Q: What does PBEsol+DMFT give for FeSi-type RuSi [P2_13] ((111) biaxial strain, ε = -0.75%)?
A: The highest long-lived on-site d-electron moment in the paramagnetic (PM) phase is 0.054 μB and the max. d-shell μ_inst is 1.415 μB.

Task: estimate the optB86b-vdW result for hexagonal NbAu2 [P6/mmm].
Answer: enthalpy of formation -0.17 eV per atom

Task: estimate the PET-OMat-S (machine-learned potential) result for orthorhombic Co5Fe3 [Pmmm].
Answer: enthalpy of formation -0.02 eV per atom

Task: estimate the LDA result for tetragonal CoPt5 [P4/mmm].
Answer: density of states N(E) averaged over approximately EF ± 0.2 eV 1.487 states/eV per atom, spin polarization near EF -6.15 %, maximum site-projected spin moment 1.851 μB and atomic orbital magnetic moment (most magnetic element) 0.060 μB

Task: estimate the PET-OMAD-S (machine-learned potential) result for orthorhombic Ga4BSbAs4 [Imm2].
Answer: Voigt–Reuss–Hill shear modulus 40.98 GPa, Young's modulus (Voigt–Reuss–Hill average) 102.8 GPa, VRH Poisson's ratio 0.254, empirically predicted hardness HV 6.188 GPa, polycrystalline longitudinal sound velocity 4.779 km s⁻¹ and transverse elastic wave velocity in the polycrystal 2.743 km s⁻¹

Task: estimate the HSE result for hexagonal Ba3V2O3S4 [P6_3].
Answer: maximum site-projected spin moment 1.887 μB

Q: What does MEAM (force field) give for tetragonal TiPt8 [I4/mmm] (-3% uniaxial strain parallel to [110])?
A: The energy difference ΔE with respect to the unstrained lattice is 6.265 meV atom⁻¹ and the stress along the uniaxial loading direction (positive for tension) is -4.187 GPa.

Task: estimate the B3LYP result for Mg2SnCdSe4 [C2/m].
Answer: calculated band gap 1.20 eV